DFT results

SevenNet-l3i5 (machine-learned potential) predicts that InAlO<sub>3</sub> (Cm) has a highest zone-centre vibration of the computed cell of 696.6 cm⁻¹.